{"formula": "V2Cu5Pd", "sg": "C222", "xc": "r²SCAN", "remark": "not the ground state; doubtful: the cell and its end members may not have kept one structure", "energy of mixing from VPd3 and VCu3 in the I4/mmm structure [meV/atom]": -38.44}